| crystal | symmetry | case | functional | result |
|---|---|---|---|---|
| ZrSiC2 | P4/mmm | - | GGA-PBEsol | mean atomic volume 11.1 A^3/atom |
| YGaN2 | P3m1 | under biaxial strain of -1.2% in the (0001) plane | HSE | calculated minimum vertical band gap 2.504 eV |